Calculated properties

With transition-state theory on r²SCAN+rVV10, we obtain for the reaction O-[C3H9Si]* + Hf(NEtMe)4 → O-Hf(NEtMe)3* + [C3H9Si]NEtMe (Hf(NEtMe)4 = tetrakis(ethylmethylamido)hafnium) at a full inhibitor layer of (dimethylamino)trimethylsilane (bound by SiMe3(NMe2) + H* → SiC3H9* + C2H7N; 2.5 per nm²) on a-HfO$_2$ with a surface OH coverage of 6.7 per nm² (in-plane cell area 1.19 nm², pressure of the gas 10 Pa) (remark: not checked against measurements; one patch of a glass that a learned potential made; with estimated vibrations) a lg(r$_{net}$ / s⁻¹) per site, competing pathways excluded, T = 150 °C of -31.7, a lg(r$_{net}$ / s⁻¹) per site, competing pathways excluded, T = 250 °C of -26.4 and a lg(r$_{net}$ / s⁻¹) per site, competing pathways excluded, T = 350 °C of -22.8. With transition-state theory on HSE06-D3(BJ)//r²SCAN+rVV10, we obtain for the reaction O-H* + hexyne → O-(hexyne·H)* (hexyne = 3-hexyne) on methylated amorphous SiO$_2$ as a model for SiOCH, with 2.8 Si–CH$_3$ nm⁻² and 1.4 OH nm⁻² (in-plane cell area 1.45 nm², pressure of the gas 10 Pa) (remark: r2SCAN+rVV10 missed its lab check on sticking probabilities; one patch of a glass that a learned potential made; the slab may have a lower form) a lg(r$_{net}$ / s⁻¹) per site, competing pathways excluded, T = 150 °C of -16.2, a lg(r$_{net}$ / s⁻¹) per site, competing pathways excluded, T = 250 °C of -13.3, a lg(r$_{net}$ / s⁻¹) per site, competing pathways excluded, T = 350 °C of -11.3 and a lg(r$_{net}$ / s⁻¹) per site, competing pathways excluded, T = 450 °C of -9.8. With transition-state theory on rev-vdW-DF2//r²SCAN+rVV10, we obtain for the reaction ZrCp(NMe2)3 → ZrC11H23N3* (in which the surface's N-Si bond parts; ZrCp(NMe2)3 = (cyclopentadienyl)tris(dimethylamido)zirconium) on amorphous Si3N4 with 4.3 NH2 and 4.3 NH per nm² (1.16 nm² cell, gas at 10 Pa) (remark: this method missed its lab check on sticking probabilities; its edge-sharing tetrahedra may be unusually reactive; one patch of a glass that a learned potential made; other bonds change too; the slab has a lower form; with estimated vibrations) a lg(r$_{net}$ / s⁻¹) per site, competing pathways excluded, T = 150 °C of -12.8, a lg(r$_{net}$ / s⁻¹) per site, competing pathways excluded, T = 250 °C of -11.2, a lg(r$_{net}$ / s⁻¹) per site, competing pathways excluded, T = 350 °C of -10.1 and a lg(r$_{net}$ / s⁻¹) per site, competing pathways excluded, T = 450 °C of -9.3. Calculations on the reaction Hf(OtBu)4 → C16H35HfO4* + H* (by C-H scission; Hf(OtBu)4 = tetrakis(tert-butoxo)hafnium) at a full inhibitor layer of butanethiol (bound by BuSH → C4H9S* + ½ H2; 6.1 per nm²) on clean Cu(111) (in-plane cell area 1.48 nm², pressure of the gas 10 Pa) with transition-state theory on rev-vdW-DF2//r²SCAN+rVV10 (remark: not checked against measurements; a surface atom is drawn up, over an unknown barrier; from a constrained structure, not a true saddle; the final products' energy is unknown; with estimated vibrations) yield a lg(r$_{net}$ / s⁻¹) per site, competing pathways excluded, T = 150 °C of -48.6, a lg(r$_{net}$ / s⁻¹) per site, competing pathways excluded, T = 250 °C of -40.4 and a lg(r$_{net}$ / s⁻¹) per site, competing pathways excluded, T = 350 °C of -34.7. Calculations on the reaction PhSH → SPh* + H* (by S-H scission; PhSH = benzenethiol) on a-Al$_2$O$_3$ with a surface OH coverage of 7.2 per nm² (in-plane cell area 1.11 nm², pressure of the gas 10 Pa) with transition-state theory on rev-vdW-DF2//r²SCAN+rVV10 (remark: this method missed its lab check on sticking probabilities; one patch of a glass that a learned potential made; the product can fall back, so it assumes a further step that takes 1 s; the slab has a lower form; with estimated vibrations) yield a lg(r$_{net}$ / s⁻¹) per site, competing pathways excluded, T = 150 °C of -6.1, a lg(r$_{net}$ / s⁻¹) per site, competing pathways excluded, T = 250 °C of -7.9, a lg(r$_{net}$ / s⁻¹) per site, competing pathways excluded, T = 350 °C of -9.1 and a lg(r$_{net}$ / s⁻¹) per site, competing pathways excluded, T = 450 °C of -9.9. Calculations on the reaction [CH3O3S]* + Mo(CO)6 → [CH3O3S]Mo(CO)5* + CO at a full inhibitor layer of methanesulfonic acid (bound by MeSO3H → CH3SO3* + ½ H2; 5.9 per nm²) on clean Mo(110) (in-plane cell area 1.54 nm², pressure of the gas 10 Pa) with transition-state theory on rev-vdW-DF2//r²SCAN+rVV10 (remark: not checked against measurements; with estimated vibrations) yield a lg(r$_{net}$ / s⁻¹) per site, competing pathways excluded, T = 150 °C of -15.3, a lg(r$_{net}$ / s⁻¹) per site, competing pathways excluded, T = 250 °C of -13.1 and a lg(r$_{net}$ / s⁻¹) per site, competing pathways excluded, T = 350 °C of -11.5. Calculations on the reaction O-H* + Ru(tmm)(CO)3 → O-Ru(CO)3(tmm·H)* (Ru(tmm)(CO)3 = tricarbonyl(trimethylenemethane)ruthenium) at a full inhibitor layer of butanethiol (bound by BuSH + OH* → C4H9S* + H2O; 3.1 per nm²) on a-Ta$_2$O$_5$ with a surface OH coverage of 4.7 per nm² (in-plane cell area 1.27 nm², pressure of the gas 10 Pa) with transition-state theory on r²SCAN+rVV10 (remark: not checked against measurements; one patch of a glass that a learned potential made; the product can fall back, so it assumes a further step that takes 1 s; the slab has a lower form; with estimated vibrations) yield a lg(r$_{net}$ / s⁻¹) per site, competing pathways excluded, T = 150 °C of -12.4, a lg(r$_{net}$ / s⁻¹) per site, competing pathways excluded, T = 250 °C of -10.3 and a lg(r$_{net}$ / s⁻¹) per site, competing pathways excluded, T = 350 °C of -10.2. Calculations on the reaction [C6H13S]* + HfCl4 → Cl* + [C6H13S]HfCl3 at a full inhibitor layer of hexanethiol (bound by HexSH → C6H13S* + ½ H2; 6.1 per nm²) on clean W(110) (in-plane cell area 1.48 nm², pressure of the gas 10 Pa) with transition-state theory on optB88-vdW//r²SCAN+rVV10 (remark: not checked against measurements; a higher saddle may lie on the way; an unconfirmed saddle; with estimated vibrations) yield a lg(r$_{net}$ / s⁻¹) per site, competing pathways excluded, T = 150 °C of -30.5, a lg(r$_{net}$ / s⁻¹) per site, competing pathways excluded, T = 250 °C of -24.9 and a lg(r$_{net}$ / s⁻¹) per site, competing pathways excluded, T = 350 °C of -21.0. With transition-state theory on ωB97M-V//r²SCAN+rVV10, we obtain for the reaction Ge-H* + GeH4 → Ge-GeH3* + H2 on Ge(100)-(2×1), with one H on each dimer atom (1.28 nm² cell, gas at 10 Pa) (remark: r2SCAN+rVV10 missed its lab check on sticking probabilities; other bonds change too) a lg(r$_{net}$ / s⁻¹) per site, competing pathways excluded, T = 150 °C of -22.5, a lg(r$_{net}$ / s⁻¹) per site, competing pathways excluded, T = 250 °C of -17.7, a lg(r$_{net}$ / s⁻¹) per site, competing pathways excluded, T = 350 °C of -14.5 and a lg(r$_{net}$ / s⁻¹) per site, competing pathways excluded, T = 450 °C of -12.1. With transition-state theory on r²SCAN+rVV10, we obtain for the reaction C3H9Si* + H2O → C3H10OSi + H* at a full inhibitor layer of (dimethylamino)trimethylsilane (bound by SiMe3(NMe2) + H* → SiC3H9* + C2H7N; 3.4 per nm²) on a-TiO$_2$ with a surface OH coverage of 4.1 per nm² (in-plane cell area 1.46 nm², pressure of the gas 10 Pa) (remark: this method missed its lab check on layers' densities and losses; one patch of a glass that a learned potential made; with estimated vibrations) a lg(r$_{net}$ / s⁻¹) per site, competing pathways excluded, T = 150 °C of -9.1, a lg(r$_{net}$ / s⁻¹) per site, competing pathways excluded, T = 250 °C of -7.2, a lg(r$_{net}$ / s⁻¹) per site, competing pathways excluded, T = 350 °C of -5.9 and a lg(r$_{net}$ / s⁻¹) per site, competing pathways excluded, T = 450 °C of -5.0. Calculations on the reaction [C4H9S]* + Ru(EtCp)2 → EtCp* + [C4H9S]Ru(EtCp) (Ru(EtCp)2 = bis(ethylcyclopentadienyl)ruthenium) at a full inhibitor layer of butanethiol (bound by BuSH + OH* → C4H9S* + H2O; 5.6 per nm²), less one molecule per cell, on OH-covered Cu$_2$O(100) (5.6 bridging OH per nm²), a model for native Cu oxide (in-plane cell area 1.43 nm², pressure of the gas 10 Pa) with transition-state theory on optB88-vdW//r²SCAN+rVV10 (remark: not checked against measurements; a structure isn't fully relaxed; a surface atom is drawn up, over an unknown barrier; from a constrained structure, not a true saddle; the final products' energy is unknown; with estimated vibrations) yield a lg(r$_{net}$ / s⁻¹) per site, competing pathways excluded, T = 150 °C of -50.1, a lg(r$_{net}$ / s⁻¹) per site, competing pathways excluded, T = 250 °C of -40.6 and a lg(r$_{net}$ / s⁻¹) per site, competing pathways excluded, T = 350 °C of -34.1. With transition-state theory on optB88-vdW//r²SCAN+rVV10, we obtain for the reaction Ru(EtCp)2 → C14H17Ru* + H* (by C-H scission; Ru(EtCp)2 = bis(ethylcyclopentadienyl)ruthenium) at a full inhibitor layer of thiophene (bound by thiophene → C4H4S*; 2.5 per nm²) on clean Ru(0001) (in-plane cell area 1.57 nm², pressure of the gas 10 Pa) (remark: not checked against measurements; assumes that the H is carried off; with estimated vibrations) a lg(r$_{net}$ / s⁻¹) per site, competing pathways excluded, T = 150 °C of 0.4, a lg(r$_{net}$ / s⁻¹) per site, competing pathways excluded, T = 250 °C of -0.1 and a lg(r$_{net}$ / s⁻¹) per site, competing pathways excluded, T = 350 °C of -0.3. With transition-state theory on optB88-vdW//r²SCAN+rVV10, we obtain for the reaction N-H* + RuO4 → N-RuO3(OH)* on amorphous Si$_2$N$_2$O surface terminated with 1.7 NH$_2$, 3.4 OH and 3.4 NH groups per nm² (in-plane cell area 1.18 nm², pressure of the gas 10 Pa) (remark: r2SCAN+rVV10 missed its lab check on sticking probabilities; an electron probably moves on adsorption; its edge-sharing tetrahedra may be unusually reactive; one patch of a glass that a learned potential made; the product can fall back, so it assumes a further step that takes 1 s; the slab has a lower form; with estimated vibrations) a lg(r$_{net}$ / s⁻¹) per site, competing pathways excluded, T = 150 °C of -17.3, a lg(r$_{net}$ / s⁻¹) per site, competing pathways excluded, T = 250 °C of -16.5, a lg(r$_{net}$ / s⁻¹) per site, competing pathways excluded, T = 350 °C of -15.9 and a lg(r$_{net}$ / s⁻¹) per site, competing pathways excluded, T = 450 °C of -15.5. Calculations on the reaction Mo(CO)6 → Mo(CO)5* + CO on Si(100)-(2×1), with one Cl on each dimer atom (1.18 nm² cell, gas at 10 Pa) with transition-state theory on r²SCAN+rVV10 (remark: this method missed its lab check on sticking probabilities) yield a lg(r$_{net}$ / s⁻¹) per site, competing pathways excluded, T = 150 °C of -14.2, a lg(r$_{net}$ / s⁻¹) per site, competing pathways excluded, T = 250 °C of -11.3, a lg(r$_{net}$ / s⁻¹) per site, competing pathways excluded, T = 350 °C of -9.3 and a lg(r$_{net}$ / s⁻¹) per site, competing pathways excluded, T = 450 °C of -7.8. With transition-state theory on r²SCAN+rVV10, we obtain for the reaction MoCl5 → MoCl4* + Cl* at a full inhibitor layer of hexanethiol (bound by HexSH → C6H13S* + ½ H2; 5.6 per nm²), less one molecule per cell, on clean TiN (100) facet (in-plane cell area 1.78 nm², pressure of the gas 10 Pa) (remark: not checked against measurements; from a constrained structure, not a true saddle; other bonds change too; the adsorbed precursor is ionized, so this holds only at about one per cell; the inhibitors move aside, over an unknown barrier; the top may be a constrained point on the way into the layer; with estimated vibrations) a lg(r$_{net}$ / s⁻¹) per site, competing pathways excluded, T = 250 °C of 4.1, a lg(r$_{net}$ / s⁻¹) per site, competing pathways excluded, T = 400 °C of 4.0 and a lg(r$_{net}$ / s⁻¹) per site, competing pathways excluded, T = 550 °C of 3.4. With transition-state theory on rev-vdW-DF2//r²SCAN+rVV10, we obtain for the reaction Ru(EtCp)2 → C14H17Ru* + H* (by C-H scission; Ru(EtCp)2 = bis(ethylcyclopentadienyl)ruthenium) at a full inhibitor layer of ethanol (bound by EtOH → C2H5O* + ½ H2; 5.4 per nm²), less one molecule per cell, on bare Co(0001) (1.47 nm² cell, gas at 10 Pa) (remark: not checked against measurements; an unconfirmed saddle; assumes that the H is carried off; the reference layer relaxed to a lower form; with estimated vibrations) a lg(r$_{net}$ / s⁻¹) per site, competing pathways excluded, T = 150 °C of -11.4, a lg(r$_{net}$ / s⁻¹) per site, competing pathways excluded, T = 250 °C of -9.5 and a lg(r$_{net}$ / s⁻¹) per site, competing pathways excluded, T = 350 °C of -8.1. With transition-state theory on ωB97M-V//r²SCAN+rVV10, we obtain for the reaction N-H* + HfCp(NMe2)3 → N-Hf(NMe2)3* + CpH (HfCp(NMe2)3 = (cyclopentadienyl)tris(dimethylamido)hafnium) on AlN(0001) fully covered by NH$_2$ and NH$_3$ in a 3:1 ratio, one per top Al site (in-plane cell area 1.00 nm², pressure of the gas 10 Pa) (remark: r2SCAN+rVV10 missed its lab check on sticking probabilities; a lower path may exist; other bonds change too; the polar slab has an unscreened field; with estimated vibrations) a lg(r$_{net}$ / s⁻¹) per site, competing pathways excluded, T = 150 °C of -37.4, a lg(r$_{net}$ / s⁻¹) per site, competing pathways excluded, T = 250 °C of -31.1, a lg(r$_{net}$ / s⁻¹) per site, competing pathways excluded, T = 350 °C of -26.8 and a lg(r$_{net}$ / s⁻¹) per site, competing pathways excluded, T = 450 °C of -23.6. With transition-state theory on HSE06-D3(BJ)//r²SCAN+rVV10, we obtain for the reaction Ru(dmpd)2 → C14H21Ru* + H* (by C-H scission; Ru(dmpd)2 = bis(2,4-dimethylpentadienyl)ruthenium) on amorphous WO$_3$ surface bearing 4.1 OH groups per square nanometer, a model of the native oxide on W metal (in-plane cell area 1.46 nm², pressure of the gas 10 Pa) (remark: r2SCAN+rVV10 missed its lab check on sticking probabilities; a higher saddle may lie on the way; a structure isn't fully relaxed; an unconfirmed saddle; an upper limit; its electronic state is in doubt; one patch of a glass that a learned potential made; the product can fall back, so it assumes a further step that takes 1 s; with estimated vibrations) a lg(r$_{net}$ / s⁻¹) per site, competing pathways excluded, T = 150 °C of -19.0, a lg(r$_{net}$ / s⁻¹) per site, competing pathways excluded, T = 250 °C of -18.0, a lg(r$_{net}$ / s⁻¹) per site, competing pathways excluded, T = 350 °C of -17.3 and a lg(r$_{net}$ / s⁻¹) per site, competing pathways excluded, T = 450 °C of -16.8.